When t-ZrO2:Ni (P42/nmc) with 6.25% Ni on the cation sublattice and 3.12% charge-compensating V_O on the O sublattice (fully relaxed, single Zr30Ni2O62 SQS) is calculated with HSE06 (remark: the same calculation in r2SCAN+rVV10 missed its lab check; the tetragonal cell is distorted, and is tetragonal only on average), the one third of the trace of the static dielectric tensor at fixed strain is 33.4, the smallest principal value of εr^S (static) is 20.1, the intermediate principal value of the clamped static dielectric tensor is 34.9 and the highest principal static relative permittivity at constant strain is 45.1. When Sc/Ta-substituted CaTiO3 in the perovskite structure (1 Ti-site Sc and 1 Ti-site Ta per 8 f.u.) (most stable configuration found, fully relaxed, P1 symmetry, pseudocubic a ≤ b ≤ c, clamped single-domain values at 0 K) is calculated with LDA (remark: the same calculation in r2SCAN+rVV10 missed its lab check; the cell is polar, so this may be a frozen ferroelectric's response; r2SCAN+rVV10 overestimates undoped CaTiO3's permittivity), the ⟨εs⟩ is 161, the total (electronic + ionic) dielectric constant along a is 141, the static permittivity εb is 187 and the zero-frequency relative permittivity for E ∥ c is 155. When Be-substituted rocksalt MgO (1 Be_Mg per 16-f.u. cell) ((001) film at -2% biaxial strain, space group Cm, pseudocubic axes a ≤ b, single domain at 0 K and fixed strain) is calculated with r2SCAN+rVV10 with PBEsol's Born charges and ε∞ (remark: this method missed its lab check; r2SCAN+rVV10 misses the rise in permittivity seen in real (Be,Mg)O films), the ⟨εs⟩ is 9.99, the static out-of-plane permittivity is 11.8, the total (electronic + ionic) dielectric constant along a is 9.06, the static permittivity εb is 9.06 and the zero-frequency relative permittivity for E ∥ c is 11.8. We ran r²SCAN on In+Ta co-substituted ZrO2 with the tetragonal P42/nmc structure (cation-site fractions: 12.5% In, 12.5% Ta) (fully relaxed, single Zr24In4Ta4O64 SQS) (remark: the same calculation in r2SCAN+rVV10 missed its lab check; the tetragonal cell is distorted, and is tetragonal only on average) and found that its one third of the trace of the static dielectric tensor at fixed strain is 57.6, its smallest principal value of εr^S (static) is 18.5, its intermediate principal value of the clamped static dielectric tensor is 55.0 and its highest principal static relative permittivity at constant strain is 99.2. We ran r²SCAN on P42/nmc tetragonal Hf0.5Zr0.5O2 containing 6.25% germanium on the metal sites (coherent with the (001) plane of the polar phase at +1% biaxial strain, in its own most stable orientation, one SQS supercell (Hf15Zr15Ge2O64)) (remark: the same calculation in r2SCAN+rVV10 missed its lab check; the tetragonal cell is distorted, and is tetragonal only on average) and found that its one third of the trace of the static dielectric tensor at fixed strain is 28.1, its static relative permittivity perpendicular to the film plane, strain held fixed, 4-fold axis lying in the plane is 34.3, its smallest principal value of εr^S (static) is 18.2, its intermediate principal value of the clamped static dielectric tensor is 29.8 and its highest principal static relative permittivity at constant strain is 36.3. When Y-doped m-Hf0.5Zr0.5O2 (P21/c), 12.5 cat% Y, with 3.12% compensating O vacancies (coherent with the (001) plane of the polar phase at -2% biaxial strain, in its own most stable orientation, one SQS supercell (Hf14Zr14Y4O62)) is calculated with r²SCAN (remark: not checked against measurements), the one third of the trace of the static dielectric tensor at fixed strain is 17.7, the clamped static out-of-plane κ for the long axis along the film normal and the 2-fold axis in the film plane is 15.8, the direction-averaged optical permittivity is 4.58, the smallest principal value of εr^S (static) is 15.5, the intermediate principal value of the clamped static dielectric tensor is 18.3 and the highest principal static relative permittivity at constant strain is 19.3. We ran r2SCAN+rVV10 on polar o-HfO2 with 3.12% of the cations replaced by Ba and 1.56% of the O sites left vacant as compensation ((001)-oriented film at -3% biaxial strain, single Hf31BaO63 special quasirandom structure) (remark: not checked against measurements) and found that its one third of the trace of the static dielectric tensor at fixed strain is 19.5, its κ along the surface normal of the film (static, fixed strain) is 21.7, its direction-averaged optical permittivity is 4.75, its static dielectric constant along the long a axis at fixed strain is 17.2, its low-frequency dielectric constant along [010], clamped cell is 19.4 and its low-frequency dielectric constant along [001], the polar axis, at constant strain is 21.7. When monoclinic (P21/c) ZrO2 with Sc on 6.25% of cation sites and F on 3.12% of anion sites (fully relaxed, single Zr30Sc2O62F2 SQS) is calculated with PBEsol, the one third of the trace of the static dielectric tensor at fixed strain is 20.1, the smallest principal value of εr^S (static) is 16.7, the intermediate principal value of the clamped static dielectric tensor is 21.0 and the highest principal static relative permittivity at constant strain is 22.5. When polar orthorhombic (Pca21) HfO2 with Ce on 3.12% of the cation sites (stress-free, one quasi-random Hf31CeO64 cell) is calculated with PBEsol, the one third of the trace of the static dielectric tensor at fixed strain is 22.9, the static dielectric constant along the long a axis at fixed strain is 20.4, the low-frequency dielectric constant along [010], clamped cell is 25.3 and the low-frequency dielectric constant along [001], the polar axis, at constant strain is 23.1. We ran PBEsol on monoclinic (P21/c) HfO2 with Y on 6.25% of the cation sites and compensating vacancies on 1.56% of the O sites (clamped to the polar phase's (111) plane at +3% biaxial strain, in its own lowest orientation, one quasi-random Hf30Y2O63 cell) (remark: not checked against measurements) and found that its one third of the trace of the static dielectric tensor at fixed strain is 19.4, its static permittivity normal to the film at fixed strain, with its long axis at about 55° to the film's normal, its twofold axis at about 55° to the film's normal and the normal within its obtuse angle is 19.3, its direction-averaged optical permittivity is 5.01, its smallest principal value of εr^S (static) is 16.0, its intermediate principal value of the clamped static dielectric tensor is 20.0 and its highest principal static relative permittivity at constant strain is 22.2. We ran PBEsol on polar orthorhombic (Pca21) ZrO2 with Ti on 12.5% of the cation sites ((001)-oriented film at -2% biaxial strain, single Zr28Ti4O64 special quasirandom structure) (remark: not checked against measurements) and found that its one third of the trace of the static dielectric tensor at fixed strain is 28.1, its κ along the surface normal of the film (static, fixed strain) is 30.3, its direction-averaged optical permittivity is 5.80, its static dielectric constant along the long a axis at fixed strain is 24.4, its low-frequency dielectric constant along [010], clamped cell is 29.7 and its low-frequency dielectric constant along [001], the polar axis, at constant strain is 30.3. When Sc-doped m-HfO2 (P21/c), 12.5 cat% Sc, with 3.12% compensating O vacancies (coherent with the (001) plane of the polar phase at +2% biaxial strain, in its own most stable orientation, one SQS supercell (Hf28Sc4O62)) is calculated with LDA (remark: not checked against measurements), the one third of the trace of the static dielectric tensor at fixed strain is 16.9, the low-frequency clamped dielectric constant normal to the film, long and twofold axes in-plane is 18.6, the direction-averaged optical permittivity is 4.89, the smallest principal value of εr^S (static) is 14.6, the intermediate principal value of the clamped static dielectric tensor is 17.4 and the highest principal static relative permittivity at constant strain is 18.7. We ran r2SCAN+rVV10 with PBEsol's Born charges and ε∞ on TiO2 in the rutile structure with Ti partially replaced by Al and Ta (1 and 1, respectively, in 8 formula units) (single-domain epitaxial (001) film at 0 K, biaxial strain of 0%, fixed cell, most stable of the arrangements tested, Cm phase, ideal rutile frame with a ≤ b) (remark: this method missed its lab check; the cell is polar, so this may be a frozen ferroelectric's response; undoped rutile TiO2 comes out much too soft) and found that its ⟨εs⟩ is 107, its static out-of-plane permittivity is 91.4, its total (electronic + ionic) dielectric constant along a is 114, its static permittivity εb is 114 and its zero-frequency relative permittivity for E ∥ c is 91.4. We ran r²SCAN on polar orthorhombic (Pca21) HfO2 with Ce on 6.25% of the cation sites ((001)-oriented film at +2% biaxial strain, single Hf30Ce2O64 special quasirandom structure) (remark: not checked against measurements) and found that its one third of the trace of the static dielectric tensor at fixed strain is 25.7, its κ along the surface normal of the film (static, fixed strain) is 26.2, its direction-averaged optical permittivity is 4.85, its static dielectric constant along the long a axis at fixed strain is 21.4, its low-frequency dielectric constant along [010], clamped cell is 29.7 and its low-frequency dielectric constant along [001], the polar axis, at constant strain is 26.2. When perovskite LaAlO3 ((001) film at +1% biaxial strain, space group Imma, pseudocubic axes a ≤ b, single domain at 0 K and fixed strain) is calculated with PBEsol (remark: not checked against measurements), the ⟨εs⟩ is 28.1, the static out-of-plane permittivity is 25.4, the total (electronic + ionic) dielectric constant along a is 29.5, the static permittivity εb is 29.5 and the zero-frequency relative permittivity for E ∥ c is 25.4. We ran LDA on anion-doped polar o-HfO2 with 3.12% of the anion sites occupied by N and 1.56% of the O sites vacant as charge compensation (epitaxial (001) film, in-plane biaxial strain of +2%, Hf32O61N2 supercell) (remark: not checked against measurements) and found that its one third of the trace of the static dielectric tensor at fixed strain is 22.9, its κ along the surface normal of the film (static, fixed strain) is 22.7, its direction-averaged optical permittivity is 5.23, its static dielectric constant along the long a axis at fixed strain is 20.6, its low-frequency dielectric constant along [010], clamped cell is 25.4 and its low-frequency dielectric constant along [001], the polar axis, at constant strain is 22.7. We ran PBEsol on monoclinic (P21/c) ZrO2 with C on 3.12% of the cation sites (stress-free, one quasi-random Zr31CO64 cell) and found that its one third of the trace of the static dielectric tensor at fixed strain is 19.8, its smallest principal value of εr^S (static) is 16.9, its intermediate principal value of the clamped static dielectric tensor is 20.7 and its highest principal static relative permittivity at constant strain is 21.8. We ran HSE06 on orthorhombic Pca2_1 HfO2 with Gd and Si on 6.25% and 3.12% of the cation sites and compensating V_O on 1.56% of the O sites (fully relaxed, single Hf29Gd2SiO63 SQS) and found that its one third of the trace of the static dielectric tensor at fixed strain is 21.5, its static dielectric constant along the long a axis at fixed strain is 18.5, its low-frequency dielectric constant along [010], clamped cell is 22.9 and its low-frequency dielectric constant along [001], the polar axis, at constant strain is 23.0. When tetragonal (P42/nmc) ZrO2 with Y on 12.5% of the cation sites and compensating vacancies on 3.12% of the O sites (clamped to the polar phase's (111) plane at 0% biaxial strain, in its own lowest orientation, one quasi-random Zr28Y4O62 cell) is calculated with r²SCAN (remark: the same calculation in r2SCAN+rVV10 missed its lab check; the tetragonal cell is distorted, and is tetragonal only on average), the one third of the trace of the static dielectric tensor at fixed strain is 33.7, the static ε^S33 in the film frame, fourfold axis at ~55° to the film normal is 30.2, the smallest principal value of εr^S (static) is 29.7, the intermediate principal value of the clamped static dielectric tensor is 32.9 and the highest principal static relative permittivity at constant strain is 38.3. When Al/Ta-substituted CaTiO3 in the perovskite structure (1 Ti-site Al and 1 Ti-site Ta per 8 f.u.) (lowest arrangement found, stress-free, space group P-1, pseudocubic axes a ≤ b ≤ c, single domain at 0 K and fixed strain) is calculated with r2SCAN+rVV10 with PBEsol's Born charges and ε∞ (remark: this method missed its lab check; functionals disagree over twofold along one direction; r2SCAN+rVV10 overestimates undoped CaTiO3's permittivity), the ⟨εs⟩ is 166, the total (electronic + ionic) dielectric constant along a is 141, the static permittivity εb is 174 and the zero-frequency relative permittivity for E ∥ c is 184. We ran r2SCAN+rVV10 with PBEsol's Born charges and ε∞ on Ruddlesden-Popper Sr2TiO4 ((001) film at +2% biaxial strain, space group I4/mmm, the ideal Ruddlesden-Popper cell's axes a ≤ b, single domain at 0 K and fixed strain) (remark: this method missed its lab check; functionals disagree on whether it's polar) and found that its ⟨εs⟩ is 1370, its static out-of-plane permittivity is 17.2, its total (electronic + ionic) dielectric constant along a is 2040, its static permittivity εb is 2040 and its zero-frequency relative permittivity for E ∥ c is 17.2. When polar o-ZrO2 with 3.12% of the cations replaced by Ca and 1.56% of the O sites left vacant as compensation ((111)-oriented film at -3% biaxial strain, single Zr31CaO63 special quasirandom structure) is calculated with PBEsol (remark: not checked against measurements), the one third of the trace of the static dielectric tensor at fixed strain is 26.7, the κ along the surface normal of the film (static, fixed strain) is 28.8, the direction-averaged optical permittivity is 5.45, the static dielectric constant along the long a axis at fixed strain is 21.2, the low-frequency dielectric constant along [010], clamped cell is 26.1 and the low-frequency dielectric constant along [001], the polar axis, at constant strain is 32.7. We ran LDA on LaLuO3 crystallized in a perovskite lattice (film with -2% equibiaxial strain in the (001) plane, P21/m symmetry, axes apc ≤ bpc, monodomain, cell fully clamped, 0 K) (remark: not checked against measurements) and found that its ⟨εs⟩ is 29.2, its static out-of-plane permittivity is 31.2, its total (electronic + ionic) dielectric constant along a is 22.5, its static permittivity εb is 33.9 and its zero-frequency relative permittivity for E ∥ c is 31.1. We ran LDA on Hf0.5Zr0.5O2 (monoclinic, P21/c) (coherent with the (011) plane of the polar phase at -2% biaxial strain, in its own most stable orientation, one SQS supercell (Hf16Zr16O64)) (remark: not checked against measurements) and found that its one third of the trace of the static dielectric tensor at fixed strain is 20.1, its static permittivity normal to the film (at fixed strain, with its long axis at about 45° to the film's normal, its twofold axis in the film's plane and the normal within its acute angle) is 18.2, its direction-averaged optical permittivity is 5.12, its smallest principal value of εr^S (static) is 15.9, its intermediate principal value of the clamped static dielectric tensor is 20.4 and its highest principal static relative permittivity at constant strain is 24.1. We ran r2SCAN+rVV10 with PBEsol's Born charges and ε∞ on the Ruddlesden-Popper phase Ba2HfO4 (single-domain I4/mmm phase at 0 K, (001) thin film with -2% in-plane biaxial strain, axes as in the undistorted RP cell, a ≤ b, strain held fixed) (remark: not checked against measurements) and found that its ⟨εs⟩ is 23.3, its static out-of-plane permittivity is 20.4, its total (electronic + ionic) dielectric constant along a is 24.8, its static permittivity εb is 24.8 and its zero-frequency relative permittivity for E ∥ c is 20.4. We ran PBEsol on CaZrO3 crystallized in a perovskite lattice (epitaxial (110) film, in-plane biaxial strain of +2%, orthorhombic Pnma, pseudocubic a ≤ b, monodomain, 0 K, strain held fixed) (remark: not checked against measurements) and found that its ⟨εs⟩ is 53.8, its static out-of-plane permittivity is 32.4, its total (electronic + ionic) dielectric constant along a is 31.7, its static permittivity εb is 31.7 and its zero-frequency relative permittivity for E ∥ c is 98.0. When polar orthorhombic (Pca21) ZrO2 with N on 3.12% of the anion sites and F on 3.12% of the anion sites (Zr32O60N2F2 cell at its equilibrium lattice parameters) is calculated with r2SCAN+rVV10, the one third of the trace of the static dielectric tensor at fixed strain is 24.5, the static dielectric constant along the long a axis at fixed strain is 21.2, the low-frequency dielectric constant along [010], clamped cell is 25.5 and the low-frequency dielectric constant along [001], the polar axis, at constant strain is 26.6. We ran PBEsol on HfO2 (polar orthorhombic, No. 29) doped with La and Nb on 6.25% and 6.25% of the cation sites respectively ((001)-oriented film at +2% biaxial strain, single Hf28La2Nb2O64 special quasirandom structure) (remark: not checked against measurements) and found that its one third of the trace of the static dielectric tensor at fixed strain is 28.2, its κ along the surface normal of the film (static, fixed strain) is 28.0, its direction-averaged optical permittivity is 5.24, its static dielectric constant along the long a axis at fixed strain is 23.1, its low-frequency dielectric constant along [010], clamped cell is 33.6 and its low-frequency dielectric constant along [001], the polar axis, at constant strain is 28.0. We ran LDA on P42/nmc tetragonal ZrO2 containing 6.25% cerium on the metal sites (coherent with the (001) plane of the polar phase at -2% biaxial strain, in its own most stable orientation, one SQS supercell (Zr30Ce2O64)) (remark: the same calculation in r2SCAN+rVV10 missed its lab check) and found that its one third of the trace of the static dielectric tensor at fixed strain is 34.4, its static relative permittivity perpendicular to the film plane, strain held fixed, 4-fold axis lying in the plane is 41.3, its smallest principal value of εr^S (static) is 22.0, its intermediate principal value of the clamped static dielectric tensor is 39.8 and its highest principal static relative permittivity at constant strain is 41.3. We ran r2SCAN+rVV10 on polar o-HfO2 with 12.5% of the cations replaced by Y and 3.12% of the O sites left vacant as compensation (fully relaxed, single Hf28Y4O62 SQS) and found that its one third of the trace of the static dielectric tensor at fixed strain is 22.0, its static dielectric constant along the long a axis at fixed strain is 19.1, its low-frequency dielectric constant along [010], clamped cell is 22.1 and its low-frequency dielectric constant along [001], the polar axis, at constant strain is 24.8. We ran LDA on a rutile-type TiO2–SnO2 superlattice with (100) interfaces (1 and 3 cation planes in turn, stress-free, space group P2, the ideal rutile cell's axes, single domain at 0 K and fixed strain) (remark: the same calculation in r2SCAN+rVV10 missed its lab check; undoped rutile TiO2 comes out much too soft) and found that its ⟨εs⟩ is 18.0, its static permittivity ε⊥ perpendicular to the layers is 15.6, its total (electronic + ionic) dielectric constant along a is 15.6, its static permittivity εb is 17.4 and its zero-frequency relative permittivity for E ∥ c is 21.0. We ran PBEsol on t-ZrO2:Ba (P42/nmc) with 6.25% Ba on the cation sublattice and 3.12% charge-compensating V_O on the O sublattice (coherent with the (111) plane of the polar phase at 0% biaxial strain, in its own most stable orientation, one SQS supercell (Zr30Ba2O62)) (remark: the same calculation in r2SCAN+rVV10 missed its lab check; the tetragonal cell is distorted, and is tetragonal only on average) and found that its one third of the trace of the static dielectric tensor at fixed strain is 38.2, its static ε^S33 in the film frame, fourfold axis at ~55° to the film normal is 30.4, its smallest principal value of εr^S (static) is 27.6, its intermediate principal value of the clamped static dielectric tensor is 33.9 and its highest principal static relative permittivity at constant strain is 53.0.